Calculated properties

Q: What does HSE06 on r2SCAN+rVV10 geometries give for rs-AlN with 4.17 cation% Zn and 4.17 cation% Ge (no applied stress, one SQS realization with cell contents Al₄₄Zn₂Ge₂N₄₈) (remark: not checked against measurements)?
A: The valence band offset relative to the wurtzite phase (anion-aligned) is 0.65 eV and the CBO with respect to the wurtzite phase (anion-aligned, positive if higher than in wurtzite) is -0.01 eV.

Task: estimate the HSE06 result for a complex of In-site W and Zn-site Mg (WIn–MgZn) in GaInO₄Zn (space group P2/m, #10) (Ga and Zn ordered in rows, charge +2, spin 1/2, on the In site with 6 O at a mean 2.19 Å, about C1 symmetry, nucleus: Mg with 5 O at 1.95 to 2.18 Å, part of the defect, 3.6 Å from the atom with the most spin) (remark: sensitive to the k-mesh).
Answer: ²⁵Mg quadrupolar coupling constant CQ 5.90 MHz, asymmetry parameter η 0.31 and spin density integrated over the atom's Voronoi cell 0.000 electrons